First-principles data

## Sc5Ta2N5 (space group I4/mmm)
r2SCAN results
bulk elastic modulus: 199 GPa

## SmAu₂Si₂ (samarium gold silicide) (space group I4/mmm, No. 139), (102) slab
r2SCAN results
surface formation energy: 1.08 J m-2

## Hg₂Mo₃I₇Br (space group P1̄, No. 2)
r²SCAN+rVV10 results
Young's modulus of elasticity: 13 GPa

## LiCa₂Mg₂AlN₄ (space group C2/m, No. 12)
DD-r²SCANH results
calculated Eg: 4.19 eV